Relaxed structures from a DFT study of Si on Se's site in Ge4Se3S (P-1)

They can include metastable forms and reference structures, such as a clean host or a free molecule. Learned potentials proposed many of the starting structures, and made any amorphous part.

A periodic cell (Ge32S8Se23Si, charge -1, atomic moments summing to 0.6 μB), relaxed in r2SCAN+rVV10 with forces of up to 0.13 eV/Å left:
64
Lattice="-11.7588 0.0165 -0.0215 3.5389 -2.9523 -10.8487 -3.7098 -11.5476 0.0072" pbc="T T T"
Ge -6.975 -7.629 -9.56
Ge -4.633 -4.702 -9.58
Ge -5.869 -13.459 -9.497
Ge -9.3 -10.573 -9.453
Ge -3.425 -10.581 -9.467
Ge -1.074 -7.711 -9.48
Ge -11.699 -13.501 -9.354
Ge 1.349 -4.85 -9.446
Se -2.47 -13.86 -9.269
Se -0.056 -10.965 -9.251
Se -8.378 -13.748 -9.181
Se -5.933 -10.928 -9.216
Se -3.567 -8.063 -9.207
Se -9.466 -8.026 -9.245
Se -1.166 -5.189 -9.198
Se -7.108 -5.113 -9.178
S -2.942 -11 -7.096
S -8.86 -10.877 -7.064
Se -6.538 -7.976 -7.053
S -10.004 -5.167 -7.066
S -4.103 -5.13 -7.122
Se -0.636 -8.05 -6.982
Se -1.713 -2.24 -7.003
Si -7.615 -2.195 -6.917
Ge -12.323 -10.604 -6.812
Ge 0.824 -1.864 -6.814
Ge -8.899 -13.276 -6.684
Ge -6.482 -10.505 -6.721
Ge -9.886 -7.576 -6.728
Ge -4.034 -7.517 -6.707
Ge -1.741 -4.784 -6.712
Ge -7.672 -4.665 -6.692
Ge -8.721 -1.385 -4.82
Ge -6.785 -12.657 -4.154
Ge -7.918 -6.879 -4.186
Ge -11.305 -3.989 -4.154
Ge -5.432 -3.906 -4.152
Ge -4.311 -9.778 -4.131
Ge -10.226 -9.735 -4.137
Ge -2.033 -7.013 -4.116
Se -10.085 -12.275 -3.895
Se -5.396 -6.459 -3.881
S -8.906 -3.687 -3.904
Se -4.256 -12.284 -3.774
S -7.846 -9.314 -3.833
Se -11.278 -6.537 -3.837
S -3.051 -3.535 -3.811
S -1.953 -9.396 -3.724
Se -4.891 -9.33 -1.671
Se -8.349 -6.432 -1.653
Se -11.817 -3.594 -1.656
Se -5.981 -3.553 -1.659
Se -10.724 -9.385 -1.635
Se -2.484 -6.435 -1.641
Se -9.404 -0.707 -1.633
Se -3.58 -0.637 -1.638
Ge -7.412 -9.65 -1.46
Ge -8.507 -3.866 -1.516
Ge -4.987 -6.809 -1.38
Ge -2.585 -3.901 -1.443
Ge -6.09 -1.016 -1.386
Ge -13.253 -9.789 -1.329
Ge -10.83 -6.855 -1.331
Ge -0.079 -1.058 -1.245

A periodic cell (Ge72S18Se53Si, charge +2), relaxed in r2SCAN+rVV10:
144
Lattice="7.2487 8.5952 -10.8559 7.1351 8.7137 10.8612 10.3895 -8.62 10.8881" pbc="T T T"
Si 7.772 8.595 -7.591
Ge 10.088 9.695 -6.973
S 5.37 6.219 -6.807
Ge 7.462 6.91 -5.821
Ge 7.599 4.502 -4.117
Ge 13.428 4.612 -4.079
Ge 10.025 7.524 -4.125
Ge 12.321 10.383 -4.125
Se 10.099 4.985 -3.811
S 12.41 7.953 -3.785
Se 10.625 2.12 -1.586
Se 4.745 2.169 -1.63
Se 7.132 5.034 -1.615
Se 13 5.055 -1.583
Se 9.499 7.913 -1.642
Se 11.882 10.846 -1.633
Ge 2.259 1.811 -1.504
Ge 8.098 1.751 -1.386
Ge 13.832 1.82 -1.376
Ge 7.019 7.541 -1.386
Ge 12.834 7.604 -1.408
Ge 9.376 10.462 -1.391
Ge 11.739 13.39 -1.411
Ge 4.622 4.7 -1.295
Ge 10.494 4.656 -1.297
Ge 6.152 1.068 1.359
Ge 11.986 1.077 1.412
Ge 10.857 6.829 1.365
Ge 16.719 6.858 1.362
Se 3.649 0.71 1.513
Se 17.708 3.693 1.541
Ge 8.49 3.915 1.462
Ge 14.336 3.887 1.522
Ge 13.301 9.696 1.456
Ge 15.575 12.81 1.527
Se 8.343 6.458 1.638
Se 10.771 9.367 1.633
Se 9.492 0.673 1.671
Se 5.963 3.591 1.65
Se 11.813 3.604 1.686
Se 14.218 6.434 1.655
Se 16.632 9.404 1.694
Se 13.125 12.27 1.701
Se 15.547 15.492 1.782
Se 16.033 0.534 2.268
S 2.934 3.525 3.72
S 4.153 -2.172 3.817
S 10.033 -2.228 3.845
S 8.901 3.568 3.841
S 7.836 9.311 3.813
S 13.716 9.326 3.822
Se 6.469 0.725 3.868
Se 12.334 0.726 3.921
S 14.772 3.639 3.907
Se 17.165 6.437 3.862
Se 5.362 6.465 3.871
Se 11.259 6.497 3.875
Se 10.154 12.218 3.891
Se 16.037 12.329 3.948
Ge 5.351 3.892 4.12
Ge 17.195 3.888 4.073
Ge 7.893 6.875 4.128
Ge 10.222 9.669 4.125
Ge 6.535 -1.826 4.159
Ge 12.419 -1.841 4.194
Ge 8.984 1.146 4.168
Ge 11.284 3.952 4.175
Ge 13.79 6.897 4.159
Ge 16.095 9.748 4.178
Ge 12.666 12.532 4.236
Ge 14.689 1.338 4.703
Ge 10.904 1.786 6.742
Ge 9.938 7.538 6.704
Ge 12.439 10.465 6.732
Ge 12.038 -3.975 6.758
Ge 14.388 -1.057 6.785
Ge 8.631 -1.016 6.752
Ge 16.845 1.884 6.812
Ge 7.555 4.774 6.765
Ge 13.469 4.815 6.759
Ge 19.327 4.769 6.768
Ge 15.824 7.539 6.784
Ge 21.647 7.575 6.825
Ge 18.269 10.497 6.772
Se 7.596 2.221 7.041
Se 13.459 2.238 7.038
Se 19.362 2.174 6.969
Se 12.461 7.933 7.045
Se 8.702 -3.567 7.056
Se 14.557 -3.576 7.089
S 11.02 -0.626 7.086
S 16.825 -0.587 7.058
S 9.949 5.122 7.067
S 15.867 5.098 7.097
S 21.706 5.141 7.11
Se 18.35 7.944 7.061
S 14.818 10.759 7.102
S 20.654 10.896 7.112
Se 11.608 -3.511 9.248
Se 8.109 -0.641 9.248
Se 10.532 2.241 9.241
Se 9.505 8.001 9.198
Se 9.145 -6.362 9.265
Se 13.999 -0.672 9.263
Se 16.423 2.202 9.283
Se 7.038 5.131 9.277
Se 12.929 5.073 9.251
Se 18.819 5.068 9.268
Se 15.392 7.928 9.287
Se 21.251 8.004 9.339
Ge 10.391 4.786 9.441
Ge 11.456 -0.968 9.461
Ge 8.019 1.889 9.541
Ge 16.284 4.77 9.478
Ge 6.997 7.654 9.492
Ge 9.098 -3.779 9.563
Ge 13.928 1.844 9.571
Ge 12.873 7.598 9.561
Ge 18.728 7.601 9.573
Ge 10.538 -7.209 11.334
Ge 12.996 -4.631 12.25
Ge 15.383 -1.779 12.265
Ge 11.915 1.106 12.338
Ge 17.813 1.075 12.337
Ge 14.269 3.998 12.258
Ge 20.183 4.009 12.275
Ge 16.751 6.838 12.336
Ge 10.839 6.909 12.308
Se 12.87 -2.111 12.503
Se 15.285 0.754 12.537
Se 11.752 3.638 12.524
Se 17.662 3.624 12.521
Se 14.21 6.534 12.53
Se 20.168 6.564 12.587
Ge 22.75 6.724 12.563
S 12.356 0.713 14.702
Se 14.684 3.655 14.755
Ge 12.442 -1.716 15.002
Ge 14.741 1.1 15.018
Ge 11.341 4.121 15.012
Ge 17.216 4.061 15.006
Ge 16.922 1.886 17.579
Se 16.953 -0.633 17.897
S 19.266 2.297 17.928

A periodic cell (Ge32S8Se23Si, charge +2), relaxed in r2SCAN+rVV10:
64
Lattice="-11.7588 0.0165 -0.0215 3.5389 -2.9523 -10.8487 -3.7098 -11.5476 0.0072" pbc="T T T"
Ge -9.526 -10.405 -9.831
Ge -7.023 -7.592 -9.657
Ge -11.683 -13.272 -9.613
Ge -1.091 -7.634 -9.49
Ge -5.884 -13.383 -9.412
Se -0.283 -10.802 -9.423
Ge -3.522 -10.574 -9.411
Ge -4.505 -4.827 -9.414
Ge 1.465 -4.805 -9.357
Se -8.381 -13.831 -9.263
Se -9.533 -7.946 -9.329
Se -6.073 -10.855 -9.207
Se -3.613 -8.027 -9.236
Se -7.034 -5.065 -9.192
Se -1.088 -5.097 -9.172
Se -2.321 -13.848 -8.974
Si -9.958 -13.059 -7.634
S -9.191 -10.973 -7.376
Se -6.641 -7.935 -7.089
S -4.051 -5.13 -7.053
S -3.066 -10.895 -7.046
Se -0.708 -8.063 -6.995
S -9.861 -5.325 -7.012
Ge -0.655 -10.614 -6.885
Se -1.781 -2.192 -6.94
Ge -6.755 -10.595 -6.778
Ge -9.95 -7.734 -6.787
Ge -4.059 -7.55 -6.74
Ge -7.51 -5.281 -6.667
Ge -1.665 -4.756 -6.701
Ge -2.981 -13.275 -6.557
Ge -5.24 -2.011 -5.46
Ge -4.327 -9.809 -4.171
Ge -10.293 -9.602 -4.169
Ge -2.007 -6.993 -4.193
Ge -7.961 -6.907 -4.128
Ge 0.429 -3.98 -4.13
Ge -2.999 -1.196 -4.145
Ge -9.218 -1.108 -4.113
Se -11.264 -6.519 -3.883
Se -5.414 -6.525 -3.902
Ge -5.277 -4.046 -3.948
S -8.96 -3.523 -3.866
Se -4.129 -12.32 -3.777
Se -10.307 -12.212 -3.849
S -1.967 -9.388 -3.802
S -7.911 -9.307 -3.833
S -2.96 -3.62 -3.729
Se -10.771 -9.375 -1.658
Se -4.915 -9.381 -1.693
Se -2.493 -6.487 -1.677
Se -8.389 -6.401 -1.675
Se -3.531 -0.679 -1.652
Se -11.787 -3.617 -1.629
Se -5.966 -3.561 -1.626
Se -9.353 -0.683 -1.59
Ge -8.537 -3.864 -1.497
Ge -13.289 -9.695 -1.425
Ge -7.422 -9.696 -1.444
Ge -10.885 -6.834 -1.387
Ge -4.998 -6.866 -1.343
Ge -2.545 -3.961 -1.328
Ge -5.995 -1.045 -1.329
Ge -0.086 -1.081 -1.24

A periodic cell (Ge32S8Se23Si, charge +4), relaxed in r2SCAN+rVV10 with forces of up to 0.13 eV/Å left:
64
Lattice="-11.7588 0.0165 -0.0215 3.5389 -2.9523 -10.8487 -3.7098 -11.5476 0.0072" pbc="T T T"
Ge -0.364 -13.492 -10.444
Ge -7.057 -7.735 -9.588
Ge -5.972 -13.385 -9.497
Ge -3.455 -10.492 -9.498
Ge -1.117 -7.757 -9.52
Ge -4.545 -4.879 -9.519
Ge 1.412 -4.897 -9.459
Se -2.614 -13.902 -9.419
Se -7.055 -5.155 -9.374
Se -8.569 -13.882 -9.294
Se -6.008 -10.87 -9.293
Se -3.627 -7.978 -9.271
Se -1.141 -5.193 -9.322
Se -9.529 -8.192 -9.169
Ge -9.179 -10.786 -9.054
Se -11.387 -12.029 -8.174
Si -6.399 -2.324 -7.497
S -3.03 -10.892 -7.116
Se -6.511 -7.89 -7.077
S -4.097 -5.084 -7.144
S -9.862 -5.043 -7.13
Se -1.748 -2.183 -7.072
Se -0.69 -7.895 -7.005
Ge -2.881 -13.299 -6.884
Ge -7.381 -4.752 -6.888
Ge -6.159 -10.373 -6.769
Ge -4.018 -7.475 -6.778
Ge -1.706 -4.726 -6.816
S -8.564 -10.623 -6.714
Ge -9.904 -7.47 -6.71
Ge -0.925 -10.255 -6.056
Ge -8.816 -12.681 -5.686
Ge -9.019 -1.247 -4.311
Ge -4.556 -9.662 -4.213
Ge -7.974 -6.876 -4.173
Ge -2.104 -6.8 -4.168
Ge 0.477 -3.984 -4.25
Ge -10.298 -9.563 -4.09
Ge -5.453 -3.986 -4.119
Se -4.469 -12.239 -3.986
Ge -3.124 -1.382 -4.023
S -2.152 -9.29 -3.928
Se -11.323 -6.474 -3.867
S -8.882 -3.611 -3.899
Se -10.263 -12.165 -3.771
Se -5.43 -6.495 -3.845
S -3.031 -3.658 -3.785
S -7.915 -9.288 -3.738
Se -9.478 -0.67 -1.868
Se -8.409 -6.44 -1.668
Se -11.814 -3.589 -1.727
Se -3.577 -0.685 -1.724
Ge -13.357 -9.705 -1.569
Se -10.873 -9.346 -1.625
Se -5.015 -9.265 -1.632
Se -2.485 -6.49 -1.612
Se -5.931 -3.681 -1.635
Ge -8.495 -3.912 -1.477
Ge -0.183 -1.124 -1.49
Ge -7.564 -9.659 -1.382
Ge -10.919 -6.779 -1.346
Ge -5.004 -6.689 -1.314
Ge -2.546 -3.968 -1.337
Ge -5.934 -1.272 -0.941

A periodic cell (Ge32S8Se23Si, charge +4), relaxed in r2SCAN+rVV10 with forces of up to 0.10 eV/Å left:
64
Lattice="-11.7588 0.0165 -0.0215 3.5389 -2.9523 -10.8487 -3.7098 -11.5476 0.0072" pbc="T T T"
Ge 0.009 -13.138 -10.409
Ge -5.848 -13.253 -9.59
Ge -9.279 -10.557 -9.507
Ge -1.023 -7.583 -9.529
Ge -4.387 -4.754 -9.519
Se -8.335 -13.776 -9.361
Se -0.065 -10.856 -9.377
Ge -3.491 -10.548 -9.394
Ge -6.946 -7.572 -9.443
Se -9.429 -7.999 -9.259
Se -3.554 -7.995 -9.285
Se -6.94 -4.919 -9.274
Se -6.026 -10.74 -9.24
Se -0.976 -5.036 -9.138
Ge 1.621 -4.933 -9.087
Se 2.397 -2.542 -8.217
Si -7.281 -3.393 -7.476
S -8.963 -10.988 -7.146
S -4.065 -5.059 -7.142
Se -1.818 -2.12 -7.068
S -3.06 -10.854 -7.022
Se -0.665 -8.178 -7.031
Se -6.572 -7.847 -6.993
Ge -0.658 -10.714 -6.862
Ge -5.053 -1.946 -6.872
Ge -4.027 -7.485 -6.805
Ge -6.602 -10.463 -6.742
Ge -9.931 -7.935 -6.75
S -10.192 -5.503 -6.748
Ge -1.704 -4.652 -6.704
Ge -3.223 -13.096 -6.107
Ge -8.251 -4.902 -5.675
Ge -6.926 -12.632 -4.185
Ge -12.688 -12.536 -4.216
Ge -4.342 -9.681 -4.186
Ge -10.347 -9.582 -4.169
Ge -1.997 -6.935 -4.24
Ge 0.274 -3.984 -4.114
Ge -5.431 -3.889 -4.099
Se -10.193 -12.171 -3.953
Ge -7.697 -6.809 -3.973
Se -4.389 -12.209 -3.851
S -7.916 -9.118 -3.908
S -9.026 -3.523 -3.907
S -1.974 -9.371 -3.843
Se -11.272 -6.489 -3.798
Se -5.308 -6.463 -3.782
S -3.09 -3.496 -3.818
Se -8.365 -6.361 -1.678
Se -2.451 -6.422 -1.708
Se -11.825 -3.58 -1.653
Se -9.414 -0.7 -1.729
Se -3.587 -0.563 -1.697
Se -10.754 -9.306 -1.626
Se -4.95 -9.287 -1.624
Se -5.934 -3.482 -1.642
Ge -13.25 -9.702 -1.529
Ge -7.518 -9.604 -1.458
Ge -2.615 -3.896 -1.423
Ge -8.4 -3.842 -1.365
Ge -6.084 -0.945 -1.419
Ge -10.922 -6.765 -1.292
Ge -0.121 -1.106 -1.319
Ge -4.905 -6.732 -1.202

A periodic cell (Ge32S8Se23Si, charge +3, atomic moments summing to 0.6 μB), relaxed in r2SCAN+rVV10:
64
Lattice="-11.7588 0.0165 -0.0215 3.5389 -2.9523 -10.8487 -3.7098 -11.5476 0.0072" pbc="T T T"
Ge -0.412 -13.449 -10.429
Ge -6.999 -7.758 -9.562
Ge -1.097 -7.732 -9.509
Ge -4.551 -4.842 -9.489
Ge 1.348 -4.843 -9.485
Ge -6.015 -13.403 -9.442
Ge -3.424 -10.52 -9.419
Se -7.045 -5.214 -9.385
Se -8.67 -13.857 -9.263
Se -2.652 -13.857 -9.343
Se -3.608 -7.995 -9.255
Se -1.161 -5.19 -9.281
Se -5.963 -10.896 -9.223
Ge -9.158 -10.715 -9.16
Se -9.495 -8.152 -9.2
Se -11.501 -11.717 -8.478
Si -6.709 -2.146 -7.644
S -9.891 -5.048 -7.154
S -4.087 -5.125 -7.111
S -3.061 -10.869 -7.022
Se -6.508 -7.92 -7.047
Se -0.653 -7.941 -6.997
Ge -7.489 -4.619 -6.959
Se -1.767 -2.215 -7.014
Ge -2.934 -13.296 -6.78
S -8.655 -10.709 -6.783
Ge -4.005 -7.512 -6.759
Ge -1.7 -4.774 -6.778
Ge -6.28 -10.413 -6.689
Ge -9.868 -7.483 -6.734
Ge -0.848 -10.325 -6.128
Ge -8.934 -12.855 -5.809
Ge -4.38 -9.79 -4.255
Ge -7.954 -6.867 -4.167
Ge -2.056 -6.859 -4.16
Ge -5.379 -3.965 -4.171
Ge 0.457 -3.997 -4.211
Ge -9.091 -1.201 -4.203
Ge -10.277 -9.572 -4.09
Ge -3.039 -1.286 -4.142
Se -4.236 -12.31 -3.931
S -2.021 -9.337 -3.878
Se -11.288 -6.498 -3.856
Se -5.411 -6.495 -3.87
S -8.911 -3.575 -3.885
Se -10.292 -12.167 -3.814
S -7.902 -9.286 -3.76
S -2.998 -3.625 -3.8
Se -4.983 -9.285 -1.671
Se -8.376 -6.435 -1.66
Se -11.797 -3.642 -1.706
Se -5.923 -3.629 -1.687
Se -9.41 -0.703 -1.73
Se -3.551 -0.68 -1.722
Se -10.813 -9.363 -1.602
Se -2.48 -6.496 -1.622
Ge -13.3 -9.734 -1.493
Ge -8.472 -3.906 -1.479
Ge -7.526 -9.691 -1.4
Ge -4.995 -6.711 -1.354
Ge -2.554 -3.963 -1.378
Ge -0.128 -1.165 -1.426
Ge -10.879 -6.793 -1.336
Ge -5.967 -1.171 -1.203

A periodic cell (Ge32S8Se23Si, charge +4), relaxed in HSE06 with forces of up to 0.15 eV/Å left:
64
Lattice="-11.7588 0.0165 -0.0215 3.5389 -2.9523 -10.8487 -3.7098 -11.5476 0.0072" pbc="T T T"
Ge -0.352 -13.226 -10.193
Ge -6.002 -13.322 -9.618
Ge -7.01 -7.579 -9.596
Ge -9.327 -10.611 -9.481
Ge -1.067 -7.643 -9.455
Ge -3.474 -10.516 -9.427
Ge -4.527 -4.777 -9.433
Ge 1.371 -4.769 -9.362
Se -8.512 -13.789 -9.251
Se -6.019 -10.791 -9.259
Se -9.477 -8.06 -9.251
Se -2.6 -13.792 -9.153
Se -0.109 -10.905 -9.218
Se -3.582 -7.986 -9.223
Se -7.061 -5.02 -9.211
Se -1.133 -5.11 -9.124
S -8.798 -10.983 -7.069
Se -6.584 -7.833 -7.071
S -4.099 -5.118 -7.065
Se -1.955 -2.103 -7.06
S -3.087 -10.836 -7.033
Se -0.676 -8.022 -6.969
S -9.852 -5.241 -6.999
Ge -8.444 -13.302 -6.808
Ge -6.47 -10.442 -6.767
Ge -9.911 -7.675 -6.751
Ge -4.029 -7.511 -6.751
Ge -7.499 -5.183 -6.764
Ge -3.077 -13.193 -6.659
Ge -0.687 -10.557 -6.724
Ge -1.768 -4.669 -6.706
Si -6.787 -2.929 -5.334
Ge -11.178 -4.13 -4.422
Ge -4.348 -9.77 -4.172
Ge -10.228 -9.561 -4.195
Ge -2.003 -6.984 -4.181
Ge -12.872 -12.594 -4.072
Ge -6.891 -12.636 -4.102
Ge -7.948 -6.84 -4.073
Se -10.324 -12.341 -3.936
Se -4.364 -12.295 -3.88
Se -11.211 -6.614 -3.883
S -8.727 -3.477 -3.9
S -1.984 -9.404 -3.827
S -7.88 -9.24 -3.789
Se -5.375 -6.473 -3.78
Ge -5.29 -4.066 -3.778
S -3.077 -3.532 -3.781
Se -11.739 -3.648 -1.867
Se -10.795 -9.388 -1.673
Se -3.633 -0.619 -1.662
Se -4.963 -9.304 -1.618
Se -2.403 -6.504 -1.648
Se -8.35 -6.414 -1.61
Se -9.494 -0.686 -1.615
Ge -13.321 -9.681 -1.486
Se -5.938 -3.551 -1.509
Ge -7.525 -9.634 -1.403
Ge -2.447 -3.995 -1.37
Ge -8.475 -3.89 -1.428
Ge -0.209 -1.178 -1.404
Ge -6.111 -1.006 -1.395
Ge -10.858 -6.825 -1.329
Ge -4.891 -6.769 -1.218

A periodic cell (Ge32S8Se23Si, charge +3, net moment 1 μB), relaxed in HSE06:
64
Lattice="-11.7588 0.0165 -0.0215 3.5389 -2.9523 -10.8487 -3.7098 -11.5476 0.0072" pbc="T T T"
Ge -0.298 -13.224 -10.265
Ge -5.927 -13.355 -9.561
Ge -7.019 -7.527 -9.564
Ge -9.346 -10.571 -9.456
Ge -1.08 -7.689 -9.479
Ge -3.486 -10.524 -9.423
Ge 1.398 -4.814 -9.408
Ge -4.533 -4.742 -9.397
Se -2.539 -13.82 -9.262
Se -8.432 -13.751 -9.167
Se -0.109 -10.912 -9.232
Se -6.013 -10.831 -9.213
Se -9.494 -8.018 -9.238
Se -3.594 -7.995 -9.219
Se -1.12 -5.161 -9.2
Se -7.063 -4.968 -9.165
S -3.053 -10.909 -7.056
Se -6.585 -7.849 -7.054
S -4.061 -5.101 -7.053
Se -1.71 -2.196 -7.06
S -8.878 -10.874 -7.035
Se -0.687 -8.046 -6.985
S -9.905 -5.175 -7.032
Ge -2.913 -13.309 -6.769
Ge -8.342 -13.154 -6.756
Ge -1.667 -4.744 -6.75
Ge -0.675 -10.586 -6.736
Ge -6.516 -10.405 -6.734
Ge -9.931 -7.607 -6.747
Ge -4.039 -7.5 -6.746
Ge -7.554 -5.06 -6.684
Si -6.55 -2.685 -5.56
Ge -4.315 -9.805 -4.197
Ge -10.227 -9.592 -4.235
Ge -2.019 -6.987 -4.174
Ge -11.309 -4.053 -4.2
Ge -7.993 -6.836 -4.09
Ge -9.211 -1.17 -4.079
Ge -3.124 -1.119 -4.136
Se -10.369 -12.37 -3.944
Se -4.314 -12.323 -3.85
Se -11.257 -6.586 -3.85
Ge -5.304 -4.001 -3.882
S -1.969 -9.412 -3.828
S -7.885 -9.251 -3.804
Se -5.422 -6.424 -3.838
S -8.966 -3.573 -3.78
S -3.06 -3.541 -3.775
Se -10.773 -9.439 -1.703
Se -4.964 -9.291 -1.66
Se -11.852 -3.633 -1.688
Se -3.611 -0.639 -1.674
Se -2.451 -6.494 -1.645
Se -8.376 -6.445 -1.605
Se -6.004 -3.568 -1.601
Se -9.486 -0.703 -1.596
Ge -13.291 -9.71 -1.492
Ge -7.524 -9.656 -1.413
Ge -8.571 -3.916 -1.401
Ge -0.209 -1.135 -1.351
Ge -6.08 -1.048 -1.379
Ge -10.867 -6.891 -1.323
Ge -4.937 -6.747 -1.269
Ge -2.576 -3.987 -1.331

A periodic cell (Ge32S8Se23Si, charge +2), relaxed in HSE06:
64
Lattice="-11.7588 0.0165 -0.0215 3.5389 -2.9523 -10.8487 -3.7098 -11.5476 0.0072" pbc="T T T"
Ge -0.398 -13.503 -10.309
Ge -6.982 -7.757 -9.542
Ge -1.113 -7.703 -9.493
Ge -4.583 -4.798 -9.474
Ge 1.286 -4.825 -9.503
Ge -6.073 -13.41 -9.39
Ge -3.453 -10.539 -9.396
Se -7.054 -5.223 -9.404
Se -2.671 -13.838 -9.305
Se -8.737 -13.836 -9.207
Se -5.983 -10.909 -9.203
Ge -9.185 -10.672 -9.21
Se -9.489 -8.116 -9.216
Se -3.612 -8.011 -9.23
Se -1.206 -5.181 -9.243
Se -11.575 -11.542 -8.621
Si -10.62 -13.565 -7.699
S -9.926 -5.053 -7.179
S -4.117 -5.132 -7.1
S -3.082 -10.878 -7
Se -6.533 -7.923 -7.032
Se -0.656 -7.944 -6.986
Ge -7.58 -4.504 -7.038
Se -1.79 -2.203 -6.963
S -8.723 -10.746 -6.846
Ge -9.86 -7.485 -6.751
Ge -2.965 -13.299 -6.74
Ge -6.364 -10.433 -6.678
Ge -4.03 -7.516 -6.744
Ge -1.738 -4.771 -6.745
Ge -0.829 -10.354 -6.212
Ge -8.962 -12.977 -5.985
Ge -4.309 -9.825 -4.198
Ge -11.293 -3.977 -4.192
Ge -5.382 -3.971 -4.164
Ge -3.014 -1.192 -4.156
Ge -10.242 -9.627 -4.097
Ge -7.924 -6.903 -4.143
Ge -2.036 -6.88 -4.146
Ge -9.05 -1.18 -4.145
Se -4.149 -12.337 -3.894
S -1.959 -9.345 -3.85
Se -11.27 -6.503 -3.852
S -8.908 -3.559 -3.853
Se -10.237 -12.209 -3.84
S -7.879 -9.316 -3.757
Se -5.395 -6.521 -3.848
S -3.012 -3.591 -3.815
Se -11.814 -3.636 -1.698
Se -5.918 -3.641 -1.666
Se -9.358 -0.711 -1.685
Se -10.778 -9.369 -1.611
Se -4.936 -9.335 -1.639
Se -8.358 -6.453 -1.647
Se -2.477 -6.48 -1.63
Se -3.505 -0.701 -1.637
Ge -13.262 -9.739 -1.477
Ge -8.463 -3.923 -1.464
Ge -7.484 -9.727 -1.388
Ge -4.979 -6.754 -1.361
Ge -2.59 -3.937 -1.435
Ge -0.078 -1.161 -1.423
Ge -10.855 -6.809 -1.342
Ge -5.947 -1.157 -1.261

A periodic cell (Ge32S8Se23Si, charge +1, net moment 1 μB), relaxed in HSE06:
64
Lattice="-11.7588 0.0165 -0.0215 3.5389 -2.9523 -10.8487 -3.7098 -11.5476 0.0072" pbc="T T T"
Ge -11.838 -13.445 -9.63
Ge -9.262 -10.572 -9.47
Ge -3.464 -10.592 -9.492
Ge -1.054 -7.764 -9.46
Ge -6.972 -7.548 -9.48
Ge 1.358 -4.916 -9.465
Se -2.523 -13.891 -9.401
Ge -5.922 -13.451 -9.414
Se -0.067 -10.949 -9.431
Ge -4.565 -4.725 -9.355
Se -5.966 -10.923 -9.159
Se -3.552 -8.085 -9.19
Se -9.456 -8.024 -9.22
Se -1.141 -5.237 -9.193
Se -8.409 -13.774 -9.027
Se -7.07 -5.021 -9.011
Si -7.659 -2.111 -7.203
S -2.884 -11.06 -7.137
S -8.94 -10.825 -7.07
S -10.06 -5.158 -7.076
Ge -12.276 -10.793 -7
Se -0.607 -8.208 -6.963
Se -6.536 -7.966 -7.009
S -4.033 -5.168 -7.037
Se -1.597 -2.262 -6.966
Ge 0.971 -1.888 -6.938
Ge -6.55 -10.482 -6.683
Ge -9.893 -7.597 -6.719
Ge -4.014 -7.57 -6.694
Ge -1.647 -4.809 -6.699
Ge -7.822 -4.551 -6.589
Ge -8.998 -13.18 -6.51
Ge -4.284 -9.775 -4.165
Ge -7.908 -6.86 -4.188
Ge -5.419 -3.944 -4.188
Ge -3.062 -1.179 -4.208
Ge -12.778 -12.622 -4.052
Ge -10.284 -9.645 -4.108
Ge -1.985 -6.97 -4.138
Ge 0.402 -3.939 -4.076
Se -10.238 -12.206 -3.863
S -7.895 -9.278 -3.851
Se -5.388 -6.482 -3.901
Se -4.233 -12.304 -3.821
Se -11.248 -6.47 -3.823
S -3.036 -3.58 -3.829
S -8.972 -3.494 -3.807
S -1.924 -9.374 -3.733
Se -4.903 -9.348 -1.729
Se -2.474 -6.455 -1.664
Se -8.34 -6.419 -1.682
Se -5.956 -3.569 -1.702
Se -3.548 -0.668 -1.7
Se -10.762 -9.34 -1.606
Se -11.857 -3.559 -1.615
Se -9.419 -0.673 -1.576
Ge -7.415 -9.677 -1.496
Ge -2.629 -3.92 -1.452
Ge -13.279 -9.685 -1.387
Ge -4.982 -6.822 -1.411
Ge -8.465 -3.887 -1.447
Ge -6.027 -1.048 -1.379
Ge -10.827 -6.804 -1.327
Ge -0.168 -1.036 -1.326

A periodic cell (Ge32S8Se23Si), relaxed in HSE06:
64
Lattice="-11.7588 0.0165 -0.0215 3.5389 -2.9523 -10.8487 -3.7098 -11.5476 0.0072" pbc="T T T"
Ge -11.821 -13.394 -9.605
Se -0.062 -10.901 -9.456
Ge -3.472 -10.583 -9.498
Ge -9.252 -10.535 -9.46
Ge -1.059 -7.746 -9.463
Ge 1.365 -4.893 -9.455
Se -2.523 -13.861 -9.441
Ge -5.915 -13.458 -9.396
Ge -6.959 -7.503 -9.443
Ge -4.57 -4.724 -9.342
Se -5.969 -10.925 -9.153
Se -3.562 -8.075 -9.192
Se -9.444 -7.992 -9.232
Se -1.15 -5.213 -9.22
Se -8.398 -13.775 -9.016
Se -7.061 -4.994 -8.999
S -2.868 -11.061 -7.155
Si -7.692 -2.148 -7.207
S -8.946 -10.795 -7.066
S -10.081 -5.115 -7.084
Ge -2.695 -13.435 -6.986
Ge -12.255 -10.803 -7.035
Se -0.614 -8.186 -6.975
Se -6.535 -7.955 -6.974
S -4.016 -5.17 -7.024
Se -1.575 -2.267 -6.956
Ge -6.561 -10.476 -6.68
Ge -4.002 -7.568 -6.689
Ge -9.913 -7.538 -6.731
Ge -1.615 -4.812 -6.723
Ge -9.038 -13.167 -6.503
Ge -7.781 -4.552 -6.485
Ge -4.291 -9.787 -4.176
Ge -7.915 -6.919 -4.2
Ge -5.424 -3.963 -4.194
Ge -3.066 -1.193 -4.217
Ge -12.781 -12.635 -4.07
Ge -10.272 -9.676 -4.111
Ge -1.996 -6.967 -4.148
Ge 0.381 -3.943 -4.08
Se -5.392 -6.492 -3.895
Se -4.235 -12.309 -3.816
Se -10.242 -12.234 -3.85
S -7.885 -9.357 -3.835
S -1.934 -9.371 -3.753
Se -11.257 -6.472 -3.834
S -3.041 -3.587 -3.823
S -8.985 -3.505 -3.811
Se -4.906 -9.367 -1.739
Se -2.476 -6.462 -1.669
Se -8.34 -6.43 -1.662
Se -5.969 -3.584 -1.703
Se -3.551 -0.703 -1.693
Se -10.759 -9.346 -1.612
Se -11.853 -3.56 -1.614
Se -9.424 -0.665 -1.594
Ge -7.418 -9.717 -1.489
Ge -13.283 -9.673 -1.402
Ge -4.982 -6.843 -1.404
Ge -8.477 -3.909 -1.447
Ge -2.623 -3.926 -1.444
Ge -6.031 -1.069 -1.363
Ge -10.826 -6.81 -1.335
Ge -0.169 -1.029 -1.311
